DFT results

| Formula | Symmetry | Method | V/N [A^3/atom] |
|---|---|---|---|
| Mg2Sc3AlS8 | R-3m | DFT-r2SCAN | 21.0 |